First-principles data

DFT (PBE) run on SrCu2Ge2 (I4/mmm), (100) surface, 8.4 Å film finished: work function = 3.91 eV
optB88-vdW run on In2SeS (P6_3mc), two-dimensional structure, 3 layers thick (remark: doubtful) finished: ionization energy = 6.27 eV
DFT (PBE) run on chalcopyrite SnMgP2, (110) face, t_film = 6.3 Å finished: mean distance to the nearest neighbour = 2.498 Å, distance between the film's outermost nuclei = 4.746 Å, shortest distance between two atoms = 2.412 Å
DFT (PBEsol) run on Pt6ZnSn (P4/mmm), Ga substituting for Zn, 1 in 4 finished: density of states within about 0.4 eV of the Fermi level = 0.618 states/eV per atom
DFT (PBEsol) run on Ta2TiN3 (I4/mmm), (001) face, t_film = 13.0 Å finished: work function = 3.04 eV
DFT (PBEsol) run on CuLaOSe (P4/nmm), (100) face, t_film = 8.0 Å finished: surface energy = 0.79 J/m2
DFT (PBE) run on ZrN (Cmcm), neutral nitrogen vacancy defect, in-plane strain: +2.25% biaxial, plane: (10-10), cell size: 32 atoms, μ_Zr at the Zr-rich limit finished: formation energy = -0.19 eV
DFT (PBEsol) run on CuAu-ordered Ga2PAs, silicon atom occupying a phosphorus lattice site, substitution level 1/8 finished: substitution energy = 1.42 eV